First-principles data

- Ag4 Au1 Cu1 N2 Te8 in P-4: r²SCAN+SOC (remark: doubtful: the cell and its end members may not have kept one structure) mixing enthalpy with respect to P-421m Ag2CuNTe4 and P-421m Ag2AuNTe4 0.520 meV per atom